Computed values

When Na5BaTaP4 (space group Cc) is calculated with r²SCAN+rVV10, the average volume per atom is 25.8 Å³ per atom.
When ZnScInO4 (space group Imma, No. 74) is calculated with r²SCAN, the number of electrons in occupied 3d states per Zn atom is 9.9, the occupied Zn 3d band centre relative to the VBM is -4.01 eV, the number of electrons in occupied 3d states per Sc atom is 1.2, the occupied Sc 3d band centre relative to the VBM is -2.45 eV, the number of electrons in occupied 5s states per In atom is 0.5 and the occupied In 5s band centre relative to the VBM is -4.59 eV.
When C18H18N2S2 (space group Cc, No. 9) is calculated with r²SCAN+rVV10, the number of electrons in occupied 2p states per C atom is 2.8, the occupied C 2p band centre relative to the VBM is -5.03 eV, the number of electrons in occupied 1s states per H atom is 0.7, the occupied H 1s band centre relative to the VBM is -6.08 eV, the number of electrons in occupied 2p states per N atom is 3.5 and the occupied N 2p band centre relative to the VBM is -5.98 eV.
We ran r²SCAN+rVV10 on K2ZnSiSe4 (space group Fddd) and found that its mean Bader basin volume V_Bader of K is 22.7 Å³, its mean Bader basin volume V_Bader of Zn is 14.8 Å³, its mean Bader basin volume V_Bader of Si is 8.1 Å³ and its mean Bader basin volume V_Bader of Se is 39.2 Å³.
When NbAsO4 (space group Pna21, No. 33) is calculated with r²SCAN, the elastic stiffness C11 is 164 GPa, the elastic stiffness C12 is 26.1 GPa, the elastic stiffness C13 is 27.7 GPa, the elastic stiffness C22 is 107 GPa, the elastic stiffness C23 is 29.4 GPa and the elastic stiffness C33 is 164 GPa.
When Sr2CdO2I2 (space group P21/c, No. 14) is calculated with r²SCAN+rVV10, the main component Vzz of the EFG tensor at Sr is -13.0 ×10²¹ V/m², the asymmetry parameter of the electric field gradient at Sr is 0.70, the magnitude of the Sr quadrupole coupling constant is 96.0 MHz, the Sr NQR frequency ν_NQR (highest line) is 15.4 MHz, the main component Vzz of the EFG tensor at Cd is -30.4 ×10²¹ V/m² and the asymmetry parameter of the electric field gradient at Cd is 0.08.
When GaAsO4 (gallium arsenate) (space group C2221, No. 20) is calculated with r²SCAN, the CBM effective mass is 0.47 m₀.
We ran r²SCAN on Rb2ThRe2N6 (space group C2/m) and found that its average volume per atom is 20.0 Å³ per atom.